Simulation summary

Q: What does r2SCAN-D4//ωB97X-D3(BJ) give for the gas-phase dissociative electron attachment e⁻ + GaMe2(NSi2H6) → GaMe(NSi2H6) + CH3⁻ (remark: not checked against measurements)?
A: The thermodynamic threshold (T = 0 K) is 3.12 eV.

Task: estimate the B2GP-PLYP-D3(BJ)//ωB97X-D3(BJ) result for electron-impact dissociative attachment of PbI₃ gas forming PbI₂ and I⁻ (remark: not checked against measurements).
Answer: thermodynamic threshold (T = 0 K) -2.26 eV

Task: estimate the CCSD(T)//ωB97X-D3(BJ) result for the dissociative (e,2e) ionization of gas-phase TaF₃(OH) to OH⁺ and neutral TaF₃ (remark: not checked against measurements).
Answer: thermodynamic threshold (T = 0 K) 17.57 eV

Q: What does r2SCAN-D4//ωB97X-D3(BJ) give for the dissociative attachment process e + CoH(CO)₄ → H + Co(CO)₄⁻ in the gas phase (remark: not checked against measurements; the double hybrid and the other functionals disagree)?
A: The thermodynamic threshold (T = 0 K) is -0.37 eV.

Task: estimate the ωB97M-V//ωB97X-D3(BJ) result for the dissociative attachment process e + OF₂ → F + OF⁻ in the gas phase (remark: not checked against measurements).
Answer: thermodynamic threshold (T = 0 K) -0.54 eV

Q: What does CCSD(T)//ωB97X-D3(BJ) give for the gas-phase dissociative ionization e⁻ + InEt2Cl → InEt2⁺ + Cl + 2 e⁻ (remark: not checked against measurements)?
A: The thermodynamic threshold (T = 0 K) is 10.05 eV.

Q: What does PBE0-D3(BJ)//ωB97X-D3(BJ) give for the gas-phase dissociative electron attachment e⁻ + Ir(acac)(CO) → Ir(CO) + acac⁻ (acac: acetylacetonato) (remark: not checked against measurements)?
A: The thermodynamic threshold (T = 0 K) is 0.89 eV.

Task: estimate the PBE0-D3(BJ)//ωB97X-D3(BJ) result for the gas-phase dissociative electron attachment e⁻ + Hf(MeCp)2 → Hf(MeCp) + MeCp⁻ (remark: not checked against measurements; a ground state's spin is unsure).
Answer: thermodynamic threshold (T = 0 K) 3.01 eV

Task: estimate the PBE0-D3(BJ)//ωB97X-D3(BJ) result for the gas-phase dissociative ionization e⁻ + HC3N → CHCC⁺ + N + 2 e⁻ (parent molecule: cyanoacetylene).
Answer: thermodynamic threshold (T = 0 K) 17.71 eV

Q: What does CCSD(T)//ωB97X-D3(BJ) give for the gas-phase dissociative electron attachment e⁻ + Ge(SH)2 → Ge(SH) + SH⁻ (remark: not checked against measurements)?
A: The thermodynamic threshold (T = 0 K) is 0.99 eV.

Q: What does CCSD(T)//ωB97X-D3(BJ) give for the gas-phase dissociative ionization e⁻ + PhCOOH → Ph + HOCO⁺ + 2 e⁻ (parent molecule: benzoic acid)?
A: The thermodynamic threshold (T = 0 K) is 12.65 eV.

Task: estimate the r2SCAN-D4//ωB97X-D3(BJ) result for ion-pair production in the gas phase (e + HfCl(NH₂)₃ → Hf(NH₂)₃⁺ + Cl⁻ + e) (remark: not checked against measurements).
Answer: thermodynamic threshold (T = 0 K) 7.73 eV

Q: What does r2SCAN-D4//ωB97X-D3(BJ) give for the gas-phase dissociative ionization e⁻ + GaMeF2 → GaF2 + CH3⁺ + 2 e⁻ (remark: not checked against measurements)?
A: The thermodynamic threshold (T = 0 K) is 13.22 eV.

Q: What does CCSD(T)//ωB97X-D3(BJ) give for the reaction SnF₂(OH)₂(g) + e⁻ → SnF₂(OH)(g) + OH⁻(g) (remark: not checked against measurements)?
A: The thermodynamic threshold (T = 0 K) is 2.05 eV.

Task: estimate the r2SCAN-D4//ωB97X-D3(BJ) result for the dissociative (e,2e) ionization of gas-phase CF₃OO to O₂⁺ and neutral CF₃ (parent molecule: trifluoromethylperoxyl radical) (remark: not checked against measurements).
Answer: thermodynamic threshold (T = 0 K) 13.88 eV

Task: estimate the CCSD(T)//ωB97X-D3(BJ) result for dissociative ionization of gas-phase SiH₃Br by electron impact to give SiH₂Br⁺ + H + 2e⁻ (remark: not checked against measurements).
Answer: thermodynamic threshold (T = 0 K) 11.63 eV

Q: What does ωB97M-V//ωB97X-D3(BJ) give for the gas-phase dissociative electron attachment e⁻ + SH(OMe) → SH + OCH3⁻ (remark: not checked against measurements)?
A: The thermodynamic threshold (T = 0 K) is 1.07 eV.

Q: What does r2SCAN-D4//ωB97X-D3(BJ) give for the gas-phase dissociative ionization e⁻ + TiCl3(OtBu) → TiCl2(OtBu) + Cl⁺ + 2 e⁻ (remark: not checked against measurements)?
A: The thermodynamic threshold (T = 0 K) is 17.35 eV.

Q: What does CCSD(T)//ωB97X-D3(BJ) give for ion-pair production in the gas phase (e + CFBr₃ → CFBr₂⁺ + Br⁻ + e) (remark: not checked against measurements)?
A: The thermodynamic threshold (T = 0 K) is 7.25 eV.

Task: estimate the PBE0-D3(BJ)//ωB97X-D3(BJ) result for the gas-phase dissociative electron attachment e⁻ + MoCl3(NCMe)2 → MoCl2(NCMe)2 + Cl⁻ (NCMe: acetonitrile) (remark: not checked against measurements).
Answer: thermodynamic threshold (T = 0 K) -0.12 eV

Task: estimate the r2SCAN-D4//ωB97X-D3(BJ) result for the gas-phase dissociative electron attachment e⁻ + SiMe3Br → SiMe3 + Br⁻ (remark: not checked against measurements).
Answer: thermodynamic threshold (T = 0 K) 0.92 eV

Task: estimate the B2GP-PLYP-D3(BJ)//ωB97X-D3(BJ) result for the dissociative attachment process e + TiCl₃Br → Cl + TiCl₂Br⁻ in the gas phase (remark: not checked against measurements).
Answer: thermodynamic threshold (T = 0 K) 1.98 eV

Q: What does B2GP-PLYP-D3(BJ)//ωB97X-D3(BJ) give for the gas-phase ion-pair formation e⁻ + Y(MeCp)2 → Y(MeCp)⁺ + MeCp⁻ + e⁻ (remark: not checked against measurements)?
A: The thermodynamic threshold (T = 0 K) is 7.95 eV.

Task: estimate the ωB97M-V//ωB97X-D3(BJ) result for the gas-phase dissociative ionization e⁻ + GeMe(vinyl) → GeMe⁺ + C2H3 + 2 e⁻ (remark: not checked against measurements).
Answer: thermodynamic threshold (T = 0 K) 10.08 eV

Task: estimate the CCSD(T)//ωB97X-D3(BJ) result for the dissociative attachment process e + CH₂FCF₃ → F + CF₃CH₂⁻ in the gas phase (parent molecule: 1,1,1,2-tetrafluoroethane) (remark: not checked against measurements).
Answer: thermodynamic threshold (T = 0 K) 3.27 eV

Q: What does CCSD(T)//ωB97X-D3(BJ) give for ion-pair production in the gas phase (e + RuI(CO)₃ → CO⁺ + RuI(CO)₂⁻ + e) (remark: not checked against measurements)?
A: The thermodynamic threshold (T = 0 K) is 12.30 eV.

Task: estimate the B2GP-PLYP-D3(BJ)//ωB97X-D3(BJ) result for the gas-phase ion-pair formation e⁻ + MgI → Mg⁺ + I⁻ + e⁻ (remark: not checked against measurements).
Answer: thermodynamic threshold (T = 0 K) 6.61 eV

Task: estimate the B2GP-PLYP-D3(BJ)//ωB97X-D3(BJ) result for the gas-phase dissociative ionization e⁻ + AlMe2(dmae) → AlMe2⁺ + dmae + 2 e⁻ (dmae: 2-dimethylaminoethoxo) (remark: not checked against measurements).
Answer: thermodynamic threshold (T = 0 K) 12.09 eV

Q: What does PBE0-D3(BJ)//ωB97X-D3(BJ) give for the gas-phase dissociative electron attachment e⁻ + IrCp(thf) → Ir(thf) + Cp⁻ (thf: tetrahydrofuran) (remark: not checked against measurements; includes a large, rough spin-orbit shift; a ground state's spin is unsure)?
A: The thermodynamic threshold (T = 0 K) is 1.85 eV.

Task: estimate the r2SCAN-D4//ωB97X-D3(BJ) result for the gas-phase dissociative electron attachment e⁻ + SiF2(OtBu) → SiF(OtBu)⁻ + F (remark: not checked against measurements).
Answer: thermodynamic threshold (T = 0 K) 4.67 eV

Q: What does CCSD(T)//ωB97X-D3(BJ) give for the gas-phase dissociative electron attachment e⁻ + IrMe(CO)2 → IrMe(CO)⁻ + CO (remark: not checked against measurements)?
A: The thermodynamic threshold (T = 0 K) is -0.28 eV.

Q: What does ωB97M-V//ωB97X-D3(BJ) give for the dissociative (e,2e) ionization of gas-phase InCl(OH₂) to H₂O⁺ and neutral InCl (remark: not checked against measurements)?
A: The thermodynamic threshold (T = 0 K) is 12.84 eV.